DFT results

- YAl<sub>2</sub>Si<sub>2</sub> in P-3m1, no. 164: r²SCAN density 3.30 g/cm3, decomposition energy (negative if stable) -12 meV per atom, cohesion energy 4.54 eV per atom, N(E<sub>F</sub>) 0.31 per eV per atom
- Mg<sub>4</sub>MnTe<sub>4</sub>Se in I-4, no. 82: r2SCAN+rVV10 density 3.92 g/cm3, decomposition energy (negative if stable) 21 meV per atom, cohesion energy 3.35 eV per atom
- barium pentatitanate in P2<sub>1</sub>/c, no. 14: r²SCAN density 4.55 g/cm3, decomposition energy (negative if stable) 1 meV per atom, cohesion energy 6.71 eV per atom; vs experimental value: density = 4.58 g/cm³ (monoclinic, calculated from X-ray cell)
- LaAgTiO4 in P4/nmm: r²SCAN density 6.37 g/cm3, decomposition energy (negative if stable) 83 meV per atom, cohesion energy 6.07 eV per atom
- GeC<sub>6</sub>As<sub>2</sub>H<sub>18</sub>Cl<sub>4</sub> in P2<sub>1</sub>/c, no. 14: r2SCAN+rVV10 density 2.12 g/cm3, decomposition energy (negative if stable) 44 meV per atom, cohesion energy 3.68 eV per atom
- HfZr<sub>4</sub>N<sub>6</sub> in C2/m, no. 12: r²SCAN density 7.41 g/cm3, decomposition energy (negative if stable) 26 meV per atom, cohesion energy 7.11 eV per atom, N(E<sub>F</sub>) 0.23 per eV per atom
- TaVB<sub>4</sub> in P6/mmm, no. 191: r2SCAN+rVV10 density 9.01 g/cm3, decomposition energy (negative if stable) 31 meV per atom, cohesion energy 7.16 eV per atom, N(E<sub>F</sub>) 0.36 per eV per atom
- LiCu<sub>6</sub>Al<sub>3</sub> in P2<sub>1</sub>/m, no. 11: r²SCAN density 6.25 g/cm3, decomposition energy (negative if stable) 39 meV per atom, cohesion energy 3.76 eV per atom, N(E<sub>F</sub>) 0.25 per eV per atom
- Nb3As in Pm-3n: r²SCAN density 8.73 g/cm3, decomposition energy (negative if stable) 78 meV per atom, cohesion energy 5.97 eV per atom, N(E<sub>F</sub>) 0.36 per eV per atom
- Pd2PbBi in Cm: r²SCAN density 12.34 g/cm3, decomposition energy (negative if stable) 15 meV per atom, cohesion energy 3.60 eV per atom, N(E<sub>F</sub>) 0.34 per eV per atom
- Fe<sub>6</sub>SiB<sub>2</sub> in Immm, no. 71: r²SCAN density 7.11 g/cm3, decomposition energy (negative if stable) 73 meV per atom, cohesion energy 5.19 eV per atom, N(E<sub>F</sub>) 0.62 per eV per atom
- YNb4S8 in P63/mmc: r²SCAN density 4.43 g/cm3, cohesion energy 5.67 eV per atom, N(E<sub>F</sub>) 0.306 per eV per atom
- Ta<sub>3</sub>Te<sub>4</sub>S<sub>2</sub> in C2/m, no. 12: r2SCAN+rVV10 density 8.22 g/cm3, decomposition energy (negative if stable) 37 meV per atom, cohesion energy 5.25 eV per atom, N(E<sub>F</sub>) 0.32 per eV per atom
- N<sub>2</sub>S<sub>3</sub>O<sub>5</sub> in P2<sub>1</sub>/c, no. 14: r2SCAN+rVV10 density 2.44 g/cm3, decomposition energy (negative if stable) 207 meV per atom, cohesion energy 3.91 eV per atom
- MnFePd<sub>6</sub> in P4/mmm, no. 123: r²SCAN density 10.65 g/cm3, decomposition energy (negative if stable) 1 meV per atom, cohesion energy 4.32 eV per atom, N(E<sub>F</sub>) 0.65 per eV per atom
- TmNiB4 in Pbam: r²SCAN density 8.04 g/cm3, decomposition energy (negative if stable) 24 meV per atom, N(E<sub>F</sub>) 0.29 per eV per atom
- CrAl3 in I4/mmm: r²SCAN density 3.75 g/cm3, decomposition energy (negative if stable) -68 meV per atom, cohesion energy 3.77 eV per atom, N(E<sub>F</sub>) 0.27 per eV per atom
- PbO in Pmn21: r2SCAN+rVV10 density 9.86 g/cm3, decomposition energy (negative if stable) 35 meV per atom, cohesion energy 4.21 eV per atom; vs experimental value: PbO (phase not stated): density = 9.13 g/cm³, cohesive energy = 661.5 kJ/mol (standard enthalpy of atomisation at 298 K)
- Ho<sub>8</sub>CoCu<sub>8</sub>Pb<sub>7</sub> in Fmm2, no. 42: GGA-PBEsol density 11.10 g/cm3, decomposition energy (negative if stable) 92 meV per atom, N(E<sub>F</sub>) 0.47 per eV per atom
- Pr2Rh5Sn4 in Fmmm: r²SCAN density 9.00 g/cm3, decomposition energy (negative if stable) 77 meV per atom, N(E<sub>F</sub>) 0.41 per eV per atom
- ErZnAsO in P4/nmm, no. 129: r²SCAN density 7.99 g/cm3, decomposition energy (negative if stable) -15 meV per atom
- ErPt in Pnma, no. 62: r²SCAN density 14.20 g/cm3, decomposition energy (negative if stable) -92 meV per atom, N(E<sub>F</sub>) 0.52 per eV per atom
- Pb16O15Se in Cm: r2SCAN+rVV10 density 9.31 g/cm3, decomposition energy (negative if stable) 48 meV per atom, cohesion energy 4.16 eV per atom
- ZrNiP<sub>2</sub> in P4/nmm, no. 129: r²SCAN density 6.08 g/cm3, decomposition energy (negative if stable) 25 meV per atom, cohesion energy 5.31 eV per atom, N(E<sub>F</sub>) 0.25 per eV per atom